Simulation summary

According to HSE06 on r2SCAN+rVV10 geometries, tetragonal (P42/nmc) Hf0.5Zr0.5O2 with Be on 3.12% of the cation sites and compensating vacancies on 1.56% of the O sites (stress-free, one quasi-random Zr16Hf15BeO63 cell) (remark: not checked against measurements) has a computed bandgap (counting any defect levels) of 5.72 eV. According to HSE06 on r2SCAN+rVV10 geometries, polar o-HfO₂ with 6.25% of the cations replaced by Al and 1.56% of the O sites left vacant as compensation ((111) film, in-plane biaxial strain 0%, a single quasi-random Hf₃₀Al₂O₆₃ configuration, best (lowest) unconstrained path found for reversing P in 32 f.u.) has a computed bandgap (at the transition state) of 5.50 eV. According to HSE06 on r2SCAN+rVV10 geometries, the AbA BcB stacking state of parallel-aligned bilayer H-MoTe₂ (P⊥ = 4 GPa, sites bottom → top, anions uppercase) (remark: not checked against measurements) has a computed bandgap of 1.00 eV. At the HSE06 on r2SCAN+rVV10 geometries level, 1L-BN on polar 1L-Al₂Se₃ (α-In₂Se₃ type) (√7×√7 on √3×√3 cells, rotated by 11°, the polar layer strained to fit, the polar layer's dipole away from BN, which lies on its sixfold side) (remark: not checked against measurements) shows a computed bandgap of 1.97 eV. At the HSE06 on r2SCAN+rVV10 geometries level, Ga-doped wurtzite Al₀.₆₇Sc₀.₃₃N with Ga on 25% of cation sites (σ = 0, Al₂₀Sc₁₆Ga₁₂N₄₈ SQS (one configuration), homogeneous P reversal, wurtzite → h-BN-like → inverted wurtzite) shows a computed bandgap (at the transition state) of 2.89 eV. According to HSE06 on r2SCAN+rVV10 geometries, ZrO₂ in the tetragonal P42/nmc structure with B replacing 6.25% of the cations, charge-balanced by vacancies on 1.56% of the O sites (σ = 0, single SQS configuration, Zr₃₀B₂O₆₃) (remark: not checked against measurements; the tetragonal cell is distorted, and is tetragonal only on average) has a computed bandgap (counting any defect levels) of 5.38 eV. At the LDA level, zincblende Ga₀.₇₅Sc₀.₂₅N with 8.33% Lu cation substitution (σ = 0, single SQS configuration, Ga₃₂Sc₁₂Lu₄N₄₈) (remark: the same calculation in HSE06 missed its lab check) shows a computed bandgap (counting any defect levels) of 2.47 eV. According to HSE06 on r2SCAN+rVV10 geometries, germanium-doped ZrO₂ in the polar Pca2_1 phase, Ge on 6.25% of cation sites ((001) thin film, in-plane biaxial strain 0%, one Zr₃₀Ge₂O₆₄ quasirandom supercell, homogeneous ferroelectric switching along the polar/spacer layer-exchange path) has a computed bandgap (at the transition state) of 5.68 eV. According to HSE06, tetragonal (P42/nmc) Hf0.25Zr0.75O2 (stress-free, one quasi-random Zr24Hf8O64 cell) has a computed bandgap of 5.84 eV. At the DD-PBE0 on r2SCAN+rVV10 geometries level, anatase TiO₂:Ge (3 Ge_Ti per 8 f.u.) (space group P2, single quasi-random configuration, relaxed stress-free cell) (remark: not checked against measurements) shows a computed bandgap of 4.01 eV. According to HSE06 on r2SCAN+rVV10 geometries, B-doped wurtzite Al₀.₆₇Sc₀.₃₃N with B on 16.7% of cation sites ((0001) growth plane, -3% biaxial strain, disorder represented by a single quasi-random Al₂₄Sc₁₆B₈N₄₈ supercell) (remark: this method missed its lab check) has a computed bandgap (counting any defect levels) of 3.45 eV. According to rev-vdW-DF2 with spin-orbit coupling, a 5-layer stack of MoSe2 in AbA BcB AbA BcB AbA stacking (sites lettered from the bottom, anions in capitals) (remark: not checked against measurements) has a computed bandgap of 0.89 eV. According to r2SCAN+rVV10, the 180° domain wall on (10-10) in R3c LiTaO3 (the X wall, at +2% biaxial strain across the polar axis) (remark: not checked against measurements) has a computed bandgap (of a single domain, on the supercell's k-mesh) of 4.31 eV, a computed bandgap (with the walls, on the supercell's k-mesh) of 3.90 eV, an upward shift of the valence band top from its single-domain position of 0.06 eV and a conduction band edge energy referenced to the single-domain conduction band edge of -0.35 eV. At the LDA level, m-phase ZrO₂ (P21/c) with a titanium content of 12.5% of all cations (lattice-matched to the polar phase's (001) plane under +2% biaxial strain, own minimum-energy orientation, cation disorder from a single Zr₂₈Ti₄O₆₄ SQS) (remark: not checked against measurements) shows a computed bandgap (counting any defect levels) of 2.97 eV. At the HSE06 on r2SCAN+rVV10 geometries level, Zn-Zr co-doped wurtzite AlN with 8.33% Zn and 8.33% Zr on the cation sites (zero stress, single Al₄₀Zn₄Zr₄N₄₈ SQS, lowest-energy unconstrained switching path found, 48 f.u. reversed) shows a computed bandgap (at the transition state) of 3.34 eV. At the HSE06 on r2SCAN+rVV10 geometries level, HfO₂ in the tetragonal P42/nmc structure with La replacing 6.25% of the cations, charge-balanced by vacancies on 1.56% of the O sites (lattice-matched to the polar phase's (001) plane under -1% biaxial strain, own minimum-energy orientation, cation disorder from a single Hf₃₀La₂O₆₃ SQS) (remark: not checked against measurements; the tetragonal cell is distorted, and is tetragonal only on average) shows a computed bandgap (counting any defect levels) of 5.81 eV. According to PBEsol, SrTiO₃ (perovskite, 4 f.u. cell, 1 Si in place of Ti) (unstressed P4/m structure) (remark: not checked against measurements) has a computed bandgap of 1.91 eV. According to HSE06 on r2SCAN+rVV10 geometries, Gd-doped wurtzite AlN with Gd on 33.3% of cation sites ((0001) film, -2% biaxial strain, Al₃₂Gd₁₆N₄₈ SQS cell, homogeneous polarization switching via the h-BN-like structure) (remark: 4f levels left out) has a computed bandgap (at the transition state) of 2.73 eV. At the r²SCAN level, tetragonal (P42/nmc) HfO2 with Al on 3.12% of the cation sites and Nb on 3.12% of the cation sites (stress-free, one quasi-random Hf30AlNbO64 cell) (remark: not checked against measurements; the tetragonal cell has distorted in this method) shows a computed bandgap (counting any defect levels) of 3.76 eV. At the HSE06 on r2SCAN+rVV10 geometries level, non-polar orthorhombic (Pbcn) HfO2 with Ti on 9.38% of the cation sites (stress-free, one quasi-random Hf29Ti3O64 cell) (remark: not checked against measurements) shows a computed bandgap (counting any defect levels) of 5.27 eV. According to LDA, Mg-Zr co-doped wurtzite AlN with 16.7% Mg and 16.7% Zr on the cation sites ((0001) growth plane, +3% biaxial strain, disorder represented by a single quasi-random Al₃₂Mg₈Zr₈N₄₈ supercell) (remark: the same calculation in HSE06 missed its lab check) has a computed bandgap (counting any defect levels) of 1.56 eV. At the G0W0@PBEsol on r2SCAN+rVV10 geometries level, anatase TiO2 ((101) film at -2% biaxial strain, space group C2/m) (remark: not checked against measurements) shows a computed bandgap of 3.91 eV. At the r²SCAN level, zincblende Al₀.₈₃Sc₀.₁₇N with 4.17% Y cation substitution (σ = 0, single SQS configuration, Al₃₈Sc₈Y₂N₄₈) (remark: the same calculation in HSE06 missed its lab check) shows a computed bandgap (counting any defect levels) of 3.25 eV. At the HSE06 on r2SCAN+rVV10 geometries level, rock salt AlN with Mg on 2.08% of the cation sites and O on 2.08% of the anion sites (stress-free, one quasi-random Al47MgN47O cell) (remark: this method missed its lab check) shows a computed bandgap (counting any defect levels) of 6.01 eV.